Simulation summary

1. monoclinic CuNiZn2Ge in P2/m, 1 + 1 superlattice: DFT (r2SCAN) average bond length from Ni to its 11 closest atoms 2.542 Å, average bond length from Cu to its 11 closest atoms 2.559 Å